First-principles data

compound, case, functional, remark, result
aminated monoclinic HfO₂(001) with 3.8 × 10¹⁴ cm⁻² bridging NH₂ and 3.8 × 10¹⁴ cm⁻² bridging OH, "reaction O-H* + HfCl4 → O-HfCl3* + HCl at a full inhibitor layer of butanethiol (bound by BuSH + NH2* → C4H9S* + NH3; 3.8 per nm²), lateral cell area: 1.06 nm²", optB88-vdW//r²SCAN+rVV10, not checked against measurements; other bonds change too; the slab has a lower form, ΔEr for non-interacting reactants going to non-interacting products -0.20 eV
bare TiN(100) slab, "reaction Ru(EtCp)(NC4H4) → Ru(NC4H4)* + EtCp* (Ru(EtCp)(NC4H4) = (ethylcyclopentadienyl)(pyrrolyl)ruthenium), lateral cell area: 1.16 nm²", rev-vdW-DF2//r²SCAN+rVV10, not checked against measurements, "reaction energy with the products still adsorbed, referenced to the separated reactants -1.30 eV"
amorphous MoO3 with 4.1 OH per nm² (a model of molybdenum's native oxide), "reaction O-[C4H12NSi]* + MoCl5 → O-MoCl4* + [C4H12NSi]Cl at a full inhibitor layer of bis(dimethylamino)dimethylsilane (bound by SiMe2(NMe2)2 + H* → SiC4H12N* + C2H7N; 2.0 per nm²), less one molecule per cell,, 1.46 nm² cell", optB88-vdW//r²SCAN+rVV10, not checked against measurements; one patch of a glass that a learned potential made, "reaction energy with the products still adsorbed, referenced to the separated reactants -0.59 eV; ΔEr for non-interacting reactants going to non-interacting products 0.29 eV"
amorphous Si3N4 with 4.3 F and 4.3 NH per nm², "reaction Mo(PhEt)2 → Mo(PhEt)* + PhEt (Mo(PhEt)2 = bis(ethylbenzene)molybdenum), 1.16 nm² cell", HSE06-D3(BJ)//r²SCAN+rVV10, not checked against measurements; a structure isn't fully relaxed; its edge-sharing tetrahedra may be unusually reactive; one patch of a glass that a learned potential made; the slab has a lower form, ΔEr for non-interacting reactants going to non-interacting products 1.01 eV